Simulation summary

We ran r2SCAN+rVV10 on a Si atom (bonded to 2 F, and to O of the surface) of intact adsorbed SiF2 on Si(100)-(2×1), with one OH and one H on each dimer, and every OH on the same side of the row (coverage 0.85 per nm²) (remark: the surface is metastable, as it has a lower form; at best metastable, as a reacted form is lower) and found that its d_min(Si–F) is 1.65 Å, its longest Si-F bond distance is 1.66 Å, its silicon–oxygen bond distance to the surface is 1.92 Å and its perpendicular height above the outermost heavy atom of the adsorbate-free substrate is 1.1 Å.